DFT results

- the aqueous equilibrium [MoO3F(OH)]²⁻ + HF ⇌ [MoO3F2(H2O)]²⁻: ωB97M-V/C-PCM//B3LYP-D4 with no outer waters (remark: not checked against measurements, and ωB97M-V/SMD's mean absolute error on binding constants is 8.1 log units) decadic logarithm of K$_{eq}$ at 25 °C 4.9
- reaction [Hf(HPO$_{4}$)(OH)$_{2}$(H$_{2}$O)$_{3}$] + H$_{3}$PO$_{4}$ ⇌ [Hf(HPO$_{4}$)(H$_{2}$PO$_{4}$)(OH)(H$_{2}$O)$_{3}$] + H$_{2}$O in aqueous solution, ligand, in any protonation state: phosphate: ωB97M-V/SMD//B3LYP-D4 with no outer waters (remark: not checked against measurements, and ωB97M-V/SMD's mean absolute error on binding constants is 8.1 log units) decadic logarithm of K$_{eq}$ at 25 °C 10.0, ΔG°_rxn(25 °C) -57.2 kJ/mol
- formation of [GeCl(OH)$_{4}$]⁻ from [Ge(OH)$_{5}$]⁻, Cl⁻ and H⁺ in aqueous solution with release of H$_{2}$O: r2SCAN-D4/SMD//B3LYP-D4 with no outer waters and a literature proton hydration energy (remark: not checked against measurements, and ωB97M-V/SMD's mean absolute error on binding constants is 8.1 log units) decadic logarithm of K$_{eq}$ at 25 °C 12.0
- the aqueous equilibrium [MoO3(C2H4NO2)(OH)]²⁻ + C2H5NO2 ⇌ [MoO3(C2H4NO2)2]²⁻ + H2O, ligand, in any protonation state: glycinate: DLPNO-CCSD(T)/CBS//B3LYP-D4 plus ωB97M-V/SMD solvation with no outer waters (remark: not checked against measurements, and ωB97M-V/SMD's mean absolute error on binding constants is 8.1 log units) decadic logarithm of K$_{eq}$ at 25 °C 6.2
- reaction [Hf(OH)$_{4}$(H$_{2}$O)$_{2}$] + C$_{3}$H$_{6}$O$_{3}$ ⇌ [Hf(C$_{3}$H$_{4}$O$_{3}$)(OH)$_{2}$(H$_{2}$O)$_{3}$] + H$_{2}$O in aqueous solution, ligand, in any protonation state: L-lactate: PBE0-D3(BJ)/SMD//B3LYP-D4 with 12 explicit outer waters (remark: not checked against measurements, and ωB97M-V/SMD's mean absolute error on binding constants is 1.8 log units) decadic logarithm of K$_{eq}$ at 25 °C 8.3
- complexation of aqueous WO$_{2}$(OH)$_{2}$(H$_{2}$O)$_{2}$ by C$_{2}$H$_{5}$NO$_{2}$ to form WO$_{2}$(C$_{2}$H$_{4}$NO$_{2}$)(OH)(H$_{2}$O) plus 2 H$_{2}$O, ligand, in any protonation state: glycinate: LC-ωPBE-D3(BJ)/SMD//B3LYP-D4 with no outer waters (remark: not checked against measurements, and ωB97M-V/SMD's mean absolute error on binding constants is 8.1 log units) decadic logarithm of K$_{eq}$ at 25 °C 5.1
- aqueous equilibrium [B(OH)4]⁻ + C2H2O4 ⇌ [B(C2O4)(OH)2]⁻ + 2 H2O, ligand, in any protonation state: oxalate: LC-ωPBE-D3(BJ)/SMD//B3LYP-D4 with no outer waters (remark: not checked against measurements, and ωB97M-V/SMD's mean absolute error on binding constants is 8.1 log units) decadic logarithm of K$_{eq}$ at 25 °C 16.1
- the aqueous equilibrium [Si(OH)4] + C2H4O2 ⇌ [Si(C2H3O2)(OH)3] + H2O, ligand, in any protonation state: acetate: r2SCAN-D4/SMD//B3LYP-D4 with no outer waters (remark: not checked against measurements, and ωB97M-V/SMD's mean absolute error on binding constants is 8.1 log units) decadic logarithm of K$_{eq}$ at 25 °C -3.5
- reaction [B(OH)$_{3}$] + H$_{2}$O$_{2}$ ⇌ [B(HO$_{2}$)(OH)$_{2}$] + H$_{2}$O in aqueous solution, ligand, in any protonation state: peroxide: DLPNO-CCSD(T)/CBS//B3LYP-D4 plus ωB97M-V/SMD solvation with no outer waters (remark: not checked against measurements, and ωB97M-V/SMD's mean absolute error on binding constants is 8.1 log units) decadic logarithm of K$_{eq}$ at 25 °C -2.2
- aqueous equilibrium [MoO3(OH)]⁻ + C4H6O6 ⇌ [MoO2(C4H4O6)(OH)(H2O)]⁻, ligand, in any protonation state: L-tartrate: r2SCAN-D4/SMD//B3LYP-D4 with no outer waters (remark: not checked against measurements, and ωB97M-V/SMD's mean absolute error on binding constants is 8.1 log units) decadic logarithm of K$_{eq}$ at 25 °C 4.2
- reaction of [WO$_{2}$Cl(OH)(H$_{2}$O)$_{2}$] with H⁺ and Cl⁻ in water to give [WO$_{2}$Cl$_{2}$(H$_{2}$O)$_{2}$] and H$_{2}$O: LC-ωPBE-D3(BJ)/SMD//B3LYP-D4 with no outer waters and a literature proton hydration energy (remark: not checked against measurements, and ωB97M-V/SMD's mean absolute error on binding constants is 8.1 log units) decadic logarithm of K$_{eq}$ at 25 °C 3.9
- the aqueous equilibrium [Zr(OH)2(H2O)6]²⁺ + C2H8O7P2 ⇌ [Zr(C2H6O7P2)(H2O)6]²⁺ + 2 H2O, ligand, in any protonation state: 1-hydroxyethane-1,1-diphosphonate: ωB97M-V/SMD//B3LYP-D4 with 12 explicit outer waters (remark: not checked against measurements, and ωB97M-V/SMD's mean absolute error on binding constants is 1.8 log units) decadic logarithm of K$_{eq}$ at 25 °C 7.1, ΔG°_rxn(25 °C) -40.3 kJ/mol